Compound, Symmetry, System, lab value, Functional, Remark, Result
Al3PAs2, Imm2, -, -, GFN1-xTB (tight binding), -, min. optical phonon freq. at Γ (imag. as negative) 67.69 1/cm
AlB2-type MnB2, -, under uniaxial strain of -0.75% in the [1-100] direction, "unstrained MnB2 (AlB2 type, P6/mmm): saturation moment per atom 0.0633 μB", HSE06, -, magnetization M 0.00 μB per atom
Ti3Ru intermetallic, Fm-3m, -, -, PBEsol, -, atomic volume 15.0 Å³/atom
NaLi3S2, P-4m2, -, -, HSE06+BSE, -, RI at 589 nm (incl. excitons) 2.224
Ti2TaMo3 intermetallic, Cmmm, -, -, PBEsol, -, electronic density of states near the Fermi level (within about 0.2 eV) 1.462 states/eV per atom
Ba2Sr2O3 (barium strontium oxide), Cmm2, -, -, LDA, -, ΔE_f -2.42 eV per atom
Mg3ZnO4, P-6m2, -0.75% biaxial strain in the (0001) plane, -, LDA, -, calculated lowest direct band-gap energy E_dir 2.956 eV
CoPdCu2N (cobalt palladium copper nitride), P4/mmm, under biaxial strain of -3% in the (001) plane, -, r2SCAN, doubtful, electronic density of states near the Fermi level (within about 0.2 eV) 0.351 states/eV per atom